1. SiNH in Pmn2_1, No. 31: DFT (r2SCAN) formation energy -0.73 eV per atom
2. MoFe3O6 in P-1, No. 2: r2SCAN+U formation energy -1.74 eV per atom
3. GaSmRbH7 in I4/mmm, No. 139: DFT (r2SCAN) formation energy -0.17 eV per atom
4. Be5ZnN4 in R3m, No. 160: DFT (r2SCAN) formation energy -0.96 eV per atom